DFT results

PET-OMAD-S (machine-learned potential) predicts that trigonal In4GaAlP6 [P3m1] has a shear modulus (Hill average) of 33.27 GPa, a Young's modulus (Hill average) of 86.09 GPa, an elastic constant C11 of 115.6 GPa, an elastic constant C12 of 51.89 GPa, an elastic constant C13 of 37.74 GPa and an elastic constant C33 of 140.9 GPa.

MACE-MPA-0 (machine-learned potential) gives tetragonal Ba3ZrPb2O9 [P4/mmm] a shear modulus (Hill average) of 61.49 GPa, a Young's modulus (Hill average) of 156.1 GPa, an elastic constant C11 of 212.1 GPa, an elastic constant C12 of 62.38 GPa, an elastic constant C13 of 63.09 GPa and an elastic constant C33 of 215.0 GPa.

MACE-MPA-0 (machine-learned potential) predicts that tetragonal MoNiSi2 [P4/mmm] has a shear modulus (Hill average) of 61.96 GPa, a Young's modulus (Hill average) of 171.8 GPa, an elastic constant C11 of 301.6 GPa, an elastic constant C12 of 246.8 GPa, an elastic constant C13 of 207.0 GPa and an elastic constant C33 of 341.0 GPa.

PET-OMat-S (machine-learned potential) gives trigonal Co10NiPd [P3m1] a shear modulus (Hill average) of 89.63 GPa, a Young's modulus (Hill average) of 226.7 GPa, an elastic constant C11 of 297.4 GPa, an elastic constant C12 of 113.4 GPa, an elastic constant C13 of 77.18 GPa and an elastic constant C33 of 316.9 GPa.

DFT-PBE predicts that Sc4InAlN6 [C2/m] has a shear modulus (Hill average) of 127.6 GPa, a Young's modulus (Hill average) of 314.5 GPa, a Poisson's ratio (Hill average) of 0.232, a longitudinal speed of sound in a polycrystal of 8.569 km/s and a transverse speed of sound in a polycrystal of 5.060 km/s.

SevenNet-l3i5 (machine-learned potential) predicts that trigonal CoHgAsBr [P3m1] has a shear modulus (Hill average) of 7.22 GPa, a Young's modulus (Hill average) of 19.90 GPa, an elastic constant C11 of 38.52 GPa, an elastic constant C12 of 21.85 GPa, an elastic constant C13 of 16.69 GPa and an elastic constant C33 of 58.76 GPa.

MACE-MPA-0 (machine-learned potential) gives hexagonal ordered CoCuIn0.5Ga0.5 [P-6m2] a shear modulus (Hill average) of 46.49 GPa, a Young's modulus (Hill average) of 124.9 GPa, an elastic constant C11 of 216.1 GPa, an elastic constant C12 of 134.8 GPa, an elastic constant C13 of 62.18 GPa and an elastic constant C33 of 247.8 GPa.

DFT-PBE gives monoclinic ordered Sn0.5GeSi1.5N4 [Pm] a shear modulus (Hill average) of 79.52 GPa, a Young's modulus (Hill average) of 204.6 GPa, a Poisson's ratio (Hill average) of 0.286, a Vickers hardness (empirical estimate) of 12.01 GPa and a longitudinal speed of sound in a polycrystal of 7.710 km/s.

Stillinger-Weber (force field) predicts that trigonal Cd5ZnS2Se4 [P3m1] has a shear modulus (Hill average) of 33.59 GPa, a Young's modulus (Hill average) of 84.51 GPa, an elastic constant C11 of 109.1 GPa, an elastic constant C12 of 37.31 GPa, an elastic constant C13 of 31.64 GPa and an elastic constant C33 of 105.1 GPa.

MACE-MPA-0+D3(BJ) (machine-learned potential) predicts that Ga5P4As [R3m] has a shear modulus (Hill average) of 40.40 GPa, a Young's modulus (Hill average) of 104.3 GPa, an elastic constant C11 of 144.9 GPa, an elastic constant C12 of 56.68 GPa, an elastic constant C13 of 47.86 GPa and an elastic constant C33 of 152.2 GPa.

PET-OMat-S (machine-learned potential) predicts that trigonal Hf2V [P-3m1] has a shear modulus (Hill average) of 41.06 GPa, a Young's modulus (Hill average) of 109.6 GPa, an elastic constant C11 of 160.2 GPa, an elastic constant C12 of 72.16 GPa, an elastic constant C13 of 86.25 GPa and an elastic constant C33 of 189.8 GPa.

DFT-PBEsol gives Al2PAs [P3m1] a shear modulus (Hill average) of 40.89 GPa, a Young's modulus (Hill average) of 104.7 GPa, an elastic constant C11 of 139.7 GPa, an elastic constant C12 of 55.61 GPa and an elastic constant C13 of 40.76 GPa.